When BeSnAsP in Cc is calculated with AMSET without the carriers' screening of phonons (r2SCAN's bands fitted to HSE06's, with spin-orbit coupling), the Fröhlich scattering fraction for electrons in the impurity-free crystal at 900 K is 87 %, the thermoelectric power factor (PF) anisotropy ratio, best/worst axis, with electron doping optimised for the best axis (AMSET, T = 900 K) is 1.5, the maximum n-type power factor along the best axis at 900 K (AMSET) is 69.8 μW/(cm K²), the electron conductivity σn at 900 K (10¹⁹ electrons/cm³, AMSET) is 84 S/cm and the AMSET carrier mobility at an n-type doping level of 10¹⁹ cm⁻³ and T = 900 K is 53 cm²/(V s).

When N4Sc3Zr in Pm-3m is calculated with PBEsol, the line resistivity at 8 nm linewidth and 300 K (square cross-section) is 23.5 μΩ-cm.

We ran r²SCAN on chalcopyrite AlGaP2 and found that its Debye sound velocity is 4.52 km s⁻¹, its maximum speed of sound in any direction is 7.51 km s⁻¹, its min. single-crystal sound speed (all directions) is 3.42 km s⁻¹, its polycrystalline acoustic impedance is 22.8 MRayl and its Cahill minimum thermal conductivity κ_min at 300 K is 0.97 W/(m K).

When Ba9La2O36Ti12 in P3m1 is calculated with r²SCAN, the mean atomic volume is 12.9 Å^3/atom.

When In2Te in P-3m1 is calculated with r2SCAN+rVV10, the ΔHf is -0.27 eV/atom. In experiments on In2Te (phase not stated), the formation enthalpy is -19.1 kcal/mol (298 K).

We ran r2SCAN+rVV10 on a (110)-oriented surface of Ga2Se5 in I4/m and found that its surface energy per unit area is 0.31 J m-2.

We ran an independent-particle absorption spectrum (r2SCAN+rVV10, shifted to HSE06's gap) on Ga2Te5Zn4 in I4_1/amd and found that its computed optical absorption edge minus bandgap is 0.80 eV, its birefringence Δn at 589 nm is 0.011 and its n(589 nm) is 3.34.

When a (0001)-oriented surface of Co2GeTeZr2 in R3m (no spin) is calculated with r²SCAN (remark: may be polar), the surface energy per unit area is 1.53 J m-2.

When Hf2TiO6 in P21/c is calculated with r²SCAN, the clamped-ion dielectric permittivity ε(∞) is 5.08, the lowest zone-center optical phonon frequency is 56 cm^-1 and the highest zone-centre phonon wavenumber with the longitudinal-optical (LO) correction is 833 cm^-1.

We ran r²SCAN on HfNTa in P3m1 and found that its magnetization M is 0.00 μB/atom.

When AlMg8O in P-3m1 is calculated with r²SCAN, the ΔHf is -0.48 eV/atom.

When Ca2LaNdO4 in Imma is calculated with r²SCAN, the smallest eigenvalue of the plasma frequency tensor is 3.60 eV, the principal plasma energy ratio ħω_p,mid/ħω_p,max is 0.94, the solar absorptance of a flat surface is 48 %, the daylight transmittance at a film thickness of 10 nm is 77 %, the plasmonic figure of merit −ε′/ε″ at 633 nm is 0.80 and the power reflection coefficient at 633 nm is 46 %.